Computed values

According to optB86b-vdW on r²SCAN geometries, vacancy-assisted Mn migration in TiTaN$_{2}$ in I4$_{1}$/amd (ordered compound, not a random alloy, X_N–V_N pair (X = migrating atom)) (remark: not checked against measurements) has a solute-vacancy binding energy (positive if they attract) of 0.42 eV.
At the HISS level, an Al$_{Ga}$-Li$_{Zn}$ pair in indium gallium zinc oxide (InGaZnO$_{4}$) in P2/m (cation-ordered structure, total magnetic moment 2 μB for q = +1 and 1 μB for q = 0) (remark: the pair isn't bound at some charges; this method missed its lab check) shows a transition level above valence band (+1/0) of 0.77 eV and a transition level below conduction band (+1/0) of 3.28 eV.
According to r²SCAN molecular dynamics, the recoil ejection of MgF from the surface of initially bare MgO(100), then modified (O replaced by 2 F: 5.7 per nm²) (kick along the outward normal to the group MgF as a whole with ligands that it shared with its neighbours, which has 1 Mg-O, 3 Mg-F and 2 F-Mg bonds to the surface and whose Mg lies 0.16 Å below the highest atom, 1.41 nm² cell at 0 K, one trajectory after a recoil of 16.85 eV) has a magnetic moment within the MgF's atomic spheres (at 50.87 fs) of 0.00 μB, a magnetic moment within the MgF's atomic spheres (at 61.46 fs) of 0.00 μB, a magnetic moment within the MgF's atomic spheres (at 73.65 fs) of 0.00 μB, a magnetic moment within the MgF's atomic spheres (at 89.45 fs) of 0.00 μB, a magnetic moment within the MgF's atomic spheres (at 108.72 fs) of 0.05 μB and a magnetic moment within the MgF's atomic spheres (at 131.62 fs) of 0.12 μB.
At the PBEsol at r²SCAN's lattice level, a C$_{Si}$-O$_{C}$ pair in 4H-carborundum (4H polytype, charge +1, Cs symmetry, local vibrational mode: the 2nd highest of 3, mostly of atoms other than the defect's C and O, in a phonon gap) (remark: its lab check passed, but had no case like this) shows a harmonic wavenumber of 690 cm-1.
According to HSE, the point defect As$_{Sb}$ in GaAlSb$_{2}$ in P$\bar{4}$m2 (ordered structure, atoms exchanged with the bulk elements) (remark: not checked against measurements) has a formation energy with Fermi level in mid gap of -0.38 eV, a most stable charge with Fermi level in mid gap of 0.00 e and a formation energy with Fermi level at valence band top (charge 0) of -0.38 eV.
At the r²SCAN+rVV10 level, the etch step *OH + *OH → *O + H2O(g) (H2O forming from OH and a neighbouring OH; once the site has reacted with 2 HF) on β-Ga$_{2}$O$_{3}$(010) surface without terminating groups (simulation box with 1.37 nm² in-plane area) (remark: not checked against measurements; other bonds change too; the initial surface may have a lower form; the surface is metastable, as it has a lower form) shows a reaction energy (to the separated products, at the best site found) of 2.42 eV.
At the r²SCAN with HSE06 band edges level, the point defect Ir$_{Zn}$ in Zn$_{4}$SeS$_{3}$ in P$\bar{4}$3m (ordered alloy) (remark: such peaks were too low in GaN) shows an emission peak if radiative (electron capture at charge +1) of 1.71 eV.
At the HSE level, a V_O–H complex near the m-HfO$_{2}$(001)/a-SiO$_{2}$ interface (a-SiO$_{2}$ side of interface 1, d = 0.6 Å) (remark: one site in one model; the passivant doesn't stay bonded at the defect; this method missed its lab check) shows an isotropic Hf-177 hyperfine coupling of the atom with the most spin (charge state +2) of 145.9 MHz.
According to RPBE//rev-vdW-DF2, the reaction MoO2(acac)2(g) + 3 BH3(g) → Mo(s) + 2 CH2CCHCCH(g) + 3 BH2OH(g) + 3 H2O(g) (acac: acetylacetonate) (remark: this method missed its lab check, putting depositions too far uphill) has an electronic reaction energy of 3.11 eV, a reaction free energy with each gas at 1 bar (200 °C) of -0.45 eV, a reaction free energy with each gas at 1 bar (300 °C) of -1.18 eV and a reaction free energy with each gas at 1 bar (400 °C) of -1.90 eV.
At the r²SCAN-D4/SMD//B3LYP-D4 level, the aqueous cleavage of the Si-Si bond of SiF3-SiH2CH3 (a cluster model of carbon-doped silicon) by HF2⁻ (3 further explicit waters, etchant at 1 mol/L, associative path) (remark: this method missed its lab check) shows a Gibbs energy of the first transition state relative to the separated reactants (Si-F forms, 25 °C) of 15.4 kJ/mol, a Gibbs energy of the first intermediate relative to the separated reactants (adduct, 25 °C) of -16.3 kJ/mol, a Gibbs energy of the second transition state relative to the separated reactants (Si-F forms and H transfer, 25 °C) of 8.7 kJ/mol, a Gibbs energy of the second intermediate relative to the separated reactants (adduct, 25 °C) of 2.8 kJ/mol, a Gibbs energy of the third transition state relative to the separated reactants (Si-Si breaks and 2 H transfers, 25 °C) of 57.5 kJ/mol and a Gibbs energy of the product complex relative to the separated reactants (25 °C) of -150.3 kJ/mol.
According to LAK on r²SCAN geometries, a Zn atom (bonded to 4 O; to 5 O without the defect; 3.19 Å from the defect) at an O vacancy holding one H (charge +1; as H on metal; the missing O was bonded to 1 In and 2 Ga; nearest metals Ga at 1.6 Å, Ga at 2.8 Å, In at 2.8 Å, In at 2.9 Å and Zn at 3.2 Å) in amorphous In-Ga-Zn oxide (In:Ga:Zn = 1:2:1) (remark: such values missed their lab check; a learned potential made the glass) has a quadrupole coupling C_Q of ⁶⁷Zn of 18.2 MHz.
At the r²SCAN level, AlN (P63mc) with Te on 2.78% of the N sites (1.3×10²¹ cm⁻³) (periodic array of neutral dopants, at the undoped r2SCAN lattice, site symmetry m) (remark: not checked against measurements) shows a mean linear lattice strain if the cell were freed of 1.112 %, a lattice strain along c if the cell were freed of 1.221 %, a lattice strain perpendicular to c if the cell were freed of 1.058 %, a linear lattice strain per dopant density of 8.33 Å³ and a calculated change in the band gap from the dopants' lattice strain alone of -0.297 eV.
According to PBEsol + Landauer transport, Co substituting for Si at the (113) twin boundary in C54 TiSi$_{2}$ (1.4 solute atoms nm⁻², cell setting with a shortest and c longest) (remark: the same calculation in r2SCAN missed its lab check on pure metals' clean boundaries; the solute changed the boundary's structure; may not be converged) has a specific resistance added to the clean boundary's of 0.23 fΩ m², a specific resistance of 1.89 fΩ m², a mean electron reflection probability of 53.1 % and a Landauer conductance per area of 0.2815 ×10¹⁵ S/m².
According to LAK on r²SCAN geometries, a Ga atom (bonded to 5 O; to 4 O without the defect; 3.41 Å from the defect) at interstitial H (charge -1; as a hydroxyl; nearest metals Zn at 2.4 Å, Ga at 2.5 Å, Ga at 2.5 Å, Ga at 2.6 Å and Zn at 3.3 Å) in amorphous InGaZnO_x (In/Ga/Zn molar ratio 2/1/3) (remark: such values missed their lab check; a learned potential made the glass; metals trap two of the electrons, and in HSE06 such forms are almost never as stable as charge +1; includes a lasting rearrangement of the glass) has a quadrupole coupling C_Q of ⁷¹Ga of 16.0 MHz.
At the ωB97X-D3(BJ) level, the TS of the ligand exchange WOCl$_{4}$(g) + In(CH$_{3}$)$_{3}$(g) → WO(CH$_{3}$)Cl$_{3}$(g) + In(CH$_{3}$)$_{2}$Cl(g) (singlet PES, step 1/2) shows a In-Cl distance (bond that the reaction forms) of 2.58 Å and a In-Cl Mayer bond order (bond that the reaction forms) of 0.35.
According to B3LYP-D4/C-PCM, the first transition state in the aqueous cleavage of the Si-Si bond of SiH(SiH3)F-SiH3 (a cluster model of silicon) by water (helped by NH3) (3 further explicit waters, etchant at 1 mol/L, associative path; at this point: Si-O forms and H transfer) has a Si-Si distance (bond to the leaving group) of 2.355 Å, a magnitude of the imaginary frequency of 775 cm-1, a Si-O distance (forming bond) of 1.970 Å and an angle between the forming bond and the bond to the leaving group of 93 degrees.
At the r²SCAN level, an O atom (bonded to 1 In and 2 Zn; 2.55 Å from the defect) at an O vacancy with one H 3.6 Å away (charge -1; as H on metal; the missing O was bonded to 1 In and 3 Zn; the metals nearest to the vacant site are In at 2.0 Å, Zn at 2.1 Å, In at 2.4 Å, In at 2.6 Å and Zn at 3.1 Å) in amorphous In-Zn-O with In:Zn = 1:1 (remark: such values missed their lab check; a learned potential made the glass; it may ionize in a larger cell; metals trap two of the electrons, and in HSE06 such forms are almost never as stable as charge +1) shows a quadrupole coupling C_Q of ¹⁷O of -4.69 MHz and a field-gradient asymmetry η of 0.63.
According to PBE0-D3(BJ)//ωB97X-D3(BJ), the gas-phase abstraction reaction of Ta(CH$_{3}$)$_{3}$Cl$_{2}$ with OH to give Ta(CH$_{2}$)(CH$_{3}$)$_{2}$Cl$_{2}$ and H$_{2}$O (remark: the same calculation in ωB97M-V missed its lab check on transition metals' reaction enthalpies) has a reaction enthalpy at 298 K of -85.6 kJ/mol.
According to HSE, a Ca$_{Ga}$-Fe$_{Ga}$ pair in gallium mononitride (GaN) (charge +1, spin 5/2, about Cs symmetry, nucleus: Ga with 4 N at 1.91 to 1.96 Å, 3.23 Å from the atom with the most spin, mean of 2 alike) (remark: the ground state is unsure; the isotropic part lacks core polarization) has an isotropic ⁶⁹Ga hyperfine coupling a of 13.1 MHz and an axial ⁶⁹Ga hyperfine coupling b (A∥ = a + 2b) of 1.70 MHz.
At the HSE level, the point defect Co$_{Ta}$ in B-ditantalum pentoxide in C2/c (remark: this method missed its lab check on levels) shows a zero phonon line (hole capture at charge -3) of 2.46 eV, a relaxation energy (hole capture at charge -3) of 0.85 eV, a mean phonon energy (hole capture at charge -3) of 87 meV, a lower bound on the Huang Rhys factor (hole capture at charge -3) of 9.8, a classical barrier to nonradiative capture (hole capture at charge -3) of 0.76 eV and an emission peak if radiative (hole capture at charge -3) of 1.61 eV.
According to LDA on r²SCAN+rVV10 geometries, a (100)-cut slab of B1-ZnO (Fm-3m) with 8 cationic layers and vacuum on both sides (double-sided adsorption, 2 HF per side per (2×2) cell of 36 Å²) (remark: not checked against measurements) has a surface energy (mean of both faces, relative to the crystal and free HF at 0 K) of -0.4 J/m², an energy relative to the bulk wurtzite (P63mc) phase and free HF at 0 K of 158.5 meV per cation, an energy of the crystal that it was cut from relative to the bulk wurtzite (P63mc) phase of 216.6 meV per cation and an energy change from the bare film (per HF taken up, negative if favorable) of -1.561 eV.
According to PBEsol on HSE06 geometries, a N$_{O}$-Va$_{Al}$ pair in theta-aluminum(III) oxide (charge -1, spin 1/2, on the Al site with 4 O at a mean 1.77 Å and the O site with 3 Al at a mean 1.79 Å, about C1 symmetry, nucleus: Al with 5 O at 1.79 to 2.06 Å, part of the defect, 4.82 Å from the atom with the most spin) (remark: this charge is never the stable one) has a quadrupole coupling eQVzz/h of ²⁷Al of -13.0 MHz and a net spin on the atom (in its Voronoi cell) of 0.000 electrons.
According to PBEsol ΔSCF on r²SCAN+rVV10 geometries, a Cl atom (bonded to Si, and to Zr of the surface; accepting an H bond from O) of intact adsorbed SiH2Cl2 on hydroxylated m-ZrO$_{2}$($\bar{1}$11) at a bridging OH coverage of 4.5 nm⁻² (θ = 0.75 nm⁻²) (remark: not checked against measurements; at best metastable, as a reacted form is lower; a bond of the surface opens) has a core-level Cl 2p3/2 binding-energy shift (relative to Cl bonded to Si in gaseous SiH2Cl2) of -3.28 eV.
At the PBE0-D3(BJ)//ωB97X-D3(BJ) level, the vapor-phase oxidative addition Ir(Me-amd)(CO)$_{2}$ + SiH$_{2}$Cl$_{2}$ ⟶ Ir(Me-amd)(SiH$_{2}$Cl)Cl(CO)$_{2}$ (Me-amd: N,N'-dimethylacetamidinate) (remark: the same calculation in ωB97M-V missed its lab check on activation energies) shows an activation enthalpy at 298 K (from separated reactants, singlet path) of 59.3 kJ/mol.
According to B3LYP-D4/C-PCM, the first transition state in the aqueous oxidation of the Si-Ge bond of Si(GeH3)(OH)F-GeH3 (a cluster model of SiGe) by H2O2 (3 further explicit waters, etchant at 1 mol/L, multistep oxidation; at this point: Si-O forms and H transfer) has a Si-Ge distance (bond to the leaving group) of 2.406 Å, a magnitude of the imaginary frequency of 505 cm-1, a Si-O distance (forming bond) of 1.993 Å and an angle between the forming bond and the bond to the leaving group of 86 degrees.
According to r²SCAN ΔSCF on HSE06 geometries, an In atom (bonded to 4 O at 2.06 to 2.49 Å and 1 N at 2.17 Å; bonded to the added N; 6.0 Å into the amorphous InGa3Zn2O8 from the other interface) at an O vacancy with added N (charge 0; spin moment 1 μB; 6.4 Å into the amorphous InGa3Zn2O8 from the interface) in a stack of amorphous HfO$_{2}$ on an amorphous InGa$_{3}$Zn$_{2}$O$_{8}$ substrate (remark: atoms' shifts narrowly missed their lab check; one small model of the interface; the mean of any spin-split line) has a core-level In 3d binding-energy shift (relative to the same atom without the defect) of -0.21 eV.
According to binary-encounter-Bethe (BEB) theory on G0W0 levels//ωB97X-D3(BJ), gaseous SnO(OH)2 (name: dihydroxooxotin) (remark: not checked against measurements) has an electron energy at the peak of the ionization cross section of 84 eV.
At the GGA-PBEsol level, wurtzite AlN with P on 2.08% of the anion sites (stress-free, Al48PN47 cell, uniform polarization reversal through the layered hexagonal structure) (remark: not checked against measurements) shows a switching barrier of 211.7 meV per formula unit, an energy of the reversed state relative to the start, with the dopants left in place of 0.0 meV per formula unit and a spontaneous polarization (half the charge switched along c) of 132.4 μC/cm².
At the r²SCAN+rVV10 with HSE06 band edges level, the point defect Ag$_{i}$ in MgZnSe$_{2}$ in P$\bar{4}$m2 (ordered alloy) (remark: a lower state may be missing; less sure for a partly filled d or f shell; the host's gap may be too narrow) shows a transition level above valence band (+1/-1) of 2.82 eV and a transition level below conduction band (+1/-1) of 0.12 eV.
According to ωB97M-V/C-PCM//B3LYP-D4, the aqueous cleavage of the Si-O bond of SiF3-OGa(OH)2(H2O) (a cluster model of a silicate of Ga) by H3PO4 (3 further explicit waters, etchant at 1 mol/L, associative path) (remark: this method missed its lab check; includes the metal's uptake of water; the metal may hold too few waters; forms with a further bridge, which can be much lower, were left out) has a Gibbs energy of the reactant complex relative to the separated reactants (25 °C) of -30.9 kJ/mol, a Gibbs energy of the first transition state relative to the separated reactants (Si-O forms, 25 °C) of 8.5 kJ/mol, a Gibbs energy of the first intermediate relative to the separated reactants (adduct, 25 °C) of -17.5 kJ/mol, a Gibbs energy of the second transition state relative to the separated reactants (2 H transfers, 25 °C) of 16.9 kJ/mol, a Gibbs energy of the second intermediate relative to the separated reactants (adduct, 25 °C) of -7.4 kJ/mol and a Gibbs energy of the third transition state relative to the separated reactants (Si-O forms, 25 °C) of 7.5 kJ/mol.
According to HSE06 on r²SCAN+rVV10 geometries, a bilayer of MoSiGeN4 (N-Si-N-Mo-N-Ge-N from the bottom) in AbBcBbA BcCaCcB stacking (sites lettered from the bottom, anions in capitals) (remark: not checked against measurements) has a calculated band gap of 1.4 eV.
At the HSE level, the point defect Br$_{O}$ in yttrium aluminum garnet (Y$_{3}$Al$_{5}$O$_{12}$) (remark: a further charge may be stable; a lower state may be missing; the carriers may be the host's own; a charge may not be stable; this method missed its lab check) shows a highest stable charge of 5 e and a lowest stable charge of -1 e.